| Formula | Symmetry | Theory | Result |
|---|---|---|---|
| cesium calcium iodide | Cmcm | r²SCAN+rVV10 | effective mass of electrons 0.65 m_0 |
| GeSiCl<sub>4</sub> | Amm2 | r²SCAN+rVV10 | volume 29.6 Å³/atom |
| strontium yttrium oxide | Pnma | DFT-r2SCAN | E<sub>f</sub> -3.63 eV atom⁻¹ |
| Ra<sub>3</sub>Ba<sub>2</sub>Ge<sub>3</sub> | I4cm | DFT-r2SCAN | E<sub>f</sub> -0.54 eV atom⁻¹ |
| Na<sub>4</sub>BiH | P-6 | DFT-r2SCAN | theoretical electronic band gap 0.99 eV |
| NaSbBr<sub>4</sub> | Pnna | r²SCAN+rVV10 | E<sub>f</sub> -1.01 eV atom⁻¹ |
| zircon-type scandium phosphate | - | DFT-HSE06 | static dielectric constant ε<sub>0</sub> 10.9 |
| ThZnSi | P6<sub>3</sub>/mmc | r²SCAN+rVV10 | E<sub>f</sub> -0.69 eV atom⁻¹ |